{"compound": "O-deficient site (V_O) with added N close to the a-HfO2/a-InGa3Zn2O8 interface", "system": "0.7 Å into the amorphous InGa3Zn2O8 from interface 1", "method": "DFT-HSE06", "remark": "one site in one model; a metastable level; the glass itself may hold the carrier; includes a wider rearrangement of the stack; this method missed its lab check", "transition level above valence band of amorphous InGa3Zn2O8 (+4/+3) [eV]": 2.02}